First-principles data

CuTeSe₂ in Cm
functional: r2SCAN+rVV10
average Cu Bader charge: 0.46 e
average Te Bader charge: 0.47 e
average Se Bader charge: -0.47 e

monoclinic K₂SnCl₆
functional: r2SCAN+rVV10
V_zz(K): 0.68 ×10²¹ V/m²
(V_xx − V_yy)/V_zz at the K site: 0.55
K quadrupolar coupling constant C_Q (absolute value): 0.999 MHz
K NQR frequency ν_NQR (highest line): 0.524 MHz
V_zz(Sn): -0.39 ×10²¹ V/m²
(V_xx − V_yy)/V_zz at the Sn site: 0.45

Mg-In-Bi compound Mg₂In₃Bi₂ in C2/m
functional: r2SCAN+rVV10
N(E_F): 0.34 per eV per atom

Ca-Ni-Zn compound Ca₂Ni₁₅Zn₂ in R-3m
functional: r2SCAN meta-GGA
total magnetic moment per atom: 0.37 Bohr magnetons per atom

La6SnSb2Te3 in C2/m
functional: r2SCAN+rVV10
band center ε_5s − E_F of occupied Te states: -11.97 eV
5p-projected electron count per Te site in the occupied bands: 4.4
band center ε_5p − E_F of occupied Te states: -3.74 eV

Hf-Co-Al compound HfCo₅Al₄ in P4/mmm
functional: r2SCAN meta-GGA
shortest Co–Al bond length: 2.48 angstrom
shortest Hf–Co bond length: 2.66 angstrom

C₁₀H₄Cl₂N₄S₄ in P2₁/c
functional: r2SCAN+rVV10
effective mass of electrons: 0.93 m₀

Ti3FeCo4 in P4/mmm
functional: r2SCAN meta-GGA
enthalpy of formation: -0.35 eV/atom

Y-Au compound Y₃Au₂ in P4/mbm
functional: r2SCAN meta-GGA
CIELAB lightness L*: 83
a* (CIELAB colour): -2
b* value: 8
CIELAB chroma C*: 8

LaPd3Pt2 in P6/mmm
functional: r2SCAN meta-GGA
V_zz(La): 15.1 ×10²¹ V/m²
(V_xx − V_yy)/V_zz at the La site: 0.00
La quadrupolar coupling constant C_Q (absolute value): 75.4 MHz
La NQR frequency ν_NQR (highest line): 16.2 MHz
V_zz(Pd): -5.18 ×10²¹ V/m²
(V_xx − V_yy)/V_zz at the Pd site: 0.69

Rb-K-Mg-Bi compound RbKMg₂Bi₂ in P4mm
functional: r2SCAN+rVV10
E(VB) − E(VB−1): 0.00 eV

Pd-Pt-Al compound PdPtAl₂ in Fm-3m
functional: r2SCAN meta-GGA
interband part of Im ε(ω) at a photon energy of 0.5 eV: 37
interband part of Im ε(ω) at a photon energy of 0.75 eV: 11
interband part of Im ε(ω) at a photon energy of 1 eV: 4.4
interband part of Im ε(ω) at a photon energy of 1.25 eV: 1.9
interband part of Im ε(ω) at a photon energy of 1.5 eV: 0.97
interband part of Im ε(ω) at a photon energy of 2 eV: 1.8

quadruple perovskite SmCu₃Mn₄O₁₂ in Im-3
functional: HSE06 hybrid DFT
remark: 4f levels left out
computed band gap E_g: 0.00 eV

barium strontium tin oxide (Ba₄SrSn₃O₁₂) in Im-3m
functional: r2SCAN meta-GGA
(V_xx − V_yy)/V_zz at the Sn site: 0.00

rubidium platinum uranium oxide (Rb₂PtUO₆) in Fm-3m
functional: r2SCAN meta-GGA
shortest Pt–O bond length: 2.03 angstrom
shortest U–O bond length: 2.09 angstrom
shortest Rb–O bond length: 2.91 angstrom

Sc3ZrSi8 in Pmm2
functional: r2SCAN meta-GGA
ρλ product along the least favorable axis: 41.9 ×10⁻¹⁶ Ω m²

V6PdSn in Pm-3
functional: r2SCAN meta-GGA
mean atomic volume: 14.8 Å^3/atom

V-Cr-Pd compound VCr₃Pd₁₂ in P4/mmm
functional: r2SCAN meta-GGA
elastic stiffness constant C11: 216 GPa
elastic stiffness constant C12: 150 GPa
elastic stiffness constant C13: 148 GPa
elastic stiffness constant C33: 216 GPa
elastic stiffness constant C44: 93.8 GPa
elastic stiffness constant C66: 100 GPa

ScZr2Ir in Immm
functional: r2SCAN meta-GGA
3d-projected electron count per Sc site in the occupied bands: 1.7
band center ε_3d − E_F of occupied Sc states: -1.93 eV
4d-projected electron count per Zr site in the occupied bands: 3.2
band center ε_4d − E_F of occupied Zr states: -2.01 eV
5d-projected electron count per Ir site in the occupied bands: 8.0
band center ε_5d − E_F of occupied Ir states: -3.25 eV

Y₆Ge₂SbS₃ in C2/m
functional: r2SCAN meta-GGA
band center ε_5s − E_F of occupied Sb states: -9.74 eV
5p-projected electron count per Sb site in the occupied bands: 3.8
band center ε_5p − E_F of occupied Sb states: -2.69 eV
3p-projected electron count per S site in the occupied bands: 4.7
band center ε_3p − E_F of occupied S states: -4.82 eV

Ti4AuSnN2 in P-6m2
functional: r2SCAN meta-GGA
optical reflectivity R at 450 nm: 54 %
optical reflectivity R at 550 nm: 57 %
optical reflectivity R at 633 nm: 54 %
optical reflectivity R at 650 nm: 53 %

TiMo3N4 in Pm-3m
functional: r2SCAN meta-GGA
logarithmic volume derivative of the magnetic moment: 5.26
bulk modulus: 286 GPa

TaNbVRu in P4mm
functional: r2SCAN meta-GGA
mean imaginary dielectric constant ε₂ due to interband transitions at wavelengths of 800 to 2500 nm: 50

yttrium iron carbide (YFeC) in Imma
functional: r2SCAN meta-GGA
average QTAIM atomic volume of Y: 16.9 Å3
average QTAIM atomic volume of Fe: 16.9 Å3
average QTAIM atomic volume of C: 13.8 Å3